SiH$_3$F* dissociation to SiH$_3$* + F* at the (111) surface of molybdenum | harmonic transition-state theory on optB88-vdW//rev-vdW-DF2 (remark: the same calculation in rev-vdW-DF2 missed its lab check on barriers; it probably has a faster way to split; DFT didn't follow the whole path) | log₁₀ of the forward rate constant k$_f$ (s⁻¹) at 200 °C 12.2 | log₁₀ of the forward rate constant k$_f$ (s⁻¹) at 300 °C 12.4 | log₁₀ of the forward rate constant k$_f$ (s⁻¹) at 400 °C 12.6 | log10 of the reverse rate constant in s⁻¹ at 300 °C, per site at unit coverages 0.7 | log10 of the reaction probability per gas-surface collision at 300 °C 0.0
the reaction Ru(PhEt)(chd)* → Ru(cyclo[C(CHCH3)CHCHCHCHCH])(chd)* + H* on Ru(10-11), PhEt: ethylbenzene, chd: 1,3-cyclohexadiene | harmonic transition-state theory on optB88-vdW//rev-vdW-DF2 (remark: the same calculation in rev-vdW-DF2 missed its lab check on barriers) | log₁₀ of the forward rate constant k$_f$ (s⁻¹) at 200 °C 8.4 | log₁₀ of the forward rate constant k$_f$ (s⁻¹) at 300 °C 9.2 | log₁₀ of the forward rate constant k$_f$ (s⁻¹) at 400 °C 9.8 | log10 of the reverse rate constant in s⁻¹ at 300 °C, per site at unit coverages -20.3 | log10 of the reaction probability per gas-surface collision at 300 °C 0.0